{"compound": "InGaZnO4 (amorphous, low density, 4.75 g/cm³)", "system": "Zn atom (bonded to 5 O at 1.98 to 2.26 Å), no defects, quench #8", "method": "LAK on r2SCAN geometries", "remark": "such values missed their lab check; a learned potential made the glass", "quadrupole coupling C_Q of ⁶⁷Zn [MHz]": 21.7}